Simulation summary

Rb2LiMoF6 in No. 225 by r2SCAN+U shifted to the HSE06 gap -> threshold energy for direct absorption of 10 per micrometer 7.75 eV, α_dir(589 nm) 0.00 per μm, photovoltaic efficiency limit of a 0.5 μm film from direct optical transitions 0.0 %
cubic zirconium tungstate in No. 198 by r2SCAN shifted to the HSE06 gap -> threshold energy for direct absorption of 10 per micrometer 5.30 eV, α_dir(589 nm) 0.00 per μm, photovoltaic efficiency limit of a 0.5 μm film from direct optical transitions 0.0 %
Cs2TlInCl6 in No. 225 by r2SCAN+rVV10 shifted to the HSE06 gap -> threshold energy for direct absorption of 10 per micrometer 3.96 eV, α_dir(589 nm) 0.00 per μm, photovoltaic efficiency limit of a 0.5 μm film from direct optical transitions 0.0 %
LaGaF6 in No. 225 by r2SCAN shifted to the HSE06 gap -> threshold energy for direct absorption of 10 per micrometer 9.13 eV, α_dir(589 nm) 0.00 per μm, photovoltaic efficiency limit of a 0.5 μm film from direct optical transitions 0.0 %
Zr2AtCl5 in No. 38 by r2SCAN+rVV10 shifted to the HSE06 gap -> threshold energy for direct absorption of 10 per micrometer 1.02 eV, photovoltaic efficiency limit of a 0.5 μm film from direct optical transitions 25.7 %
NaCl-type barium selenide by r2SCAN+rVV10 shifted to the HSE06 gap -> threshold energy for direct absorption of 10 per micrometer 3.29 eV, α_dir(589 nm) 0.00 per μm, photovoltaic efficiency limit of a 0.5 μm film from direct optical transitions 3.7 %
Ba8SrB6N12 in Pm-3m by r2SCAN shifted to the HSE06 gap -> threshold energy for direct absorption of 10 per micrometer 3.98 eV, α_dir(589 nm) 0.00 per μm, photovoltaic efficiency limit of a 0.5 μm film from direct optical transitions 0.7 %
NaCuSe2 in Pnnm by r2SCAN shifted to the HSE06 gap -> threshold energy for direct absorption of 10 per micrometer 1.52 eV, α_dir(589 nm) 40 per μm, photovoltaic efficiency limit of a 0.5 μm film from direct optical transitions 17.3 %
zinc-blende BeSe in F-43m by r2SCAN shifted to the HSE06 gap -> threshold energy for direct absorption of 10 per micrometer 5.66 eV, α_dir(589 nm) 0.00 per μm, photovoltaic efficiency limit of a 0.5 μm film from direct optical transitions 0.0 %
GdV2O4 in No. 5 by r2SCAN+U shifted to the HSE06 gap -> threshold energy for direct absorption of 10 per micrometer 1.52 eV, photovoltaic efficiency limit of a 0.5 μm film from direct optical transitions 27.8 %
CeZr2MoO8 in No. 65 by r2SCAN+U shifted to the HSE06 gap -> threshold energy for direct absorption of 10 per micrometer 2.02 eV, photovoltaic efficiency limit of a 0.5 μm film from direct optical transitions 18.4 %
BiAsN in C2/m by r2SCAN shifted to the HSE06 gap with spin–orbit coupling (remark: The value of refractive_index_at_long_wavelengths lies beyond what a crystal can have, so it's doubtful) -> threshold energy for direct absorption of 10 per micrometer 0.40 eV, α_dir(589 nm) 78 per μm, photovoltaic efficiency limit of a 0.5 μm film from direct optical transitions 2.9 %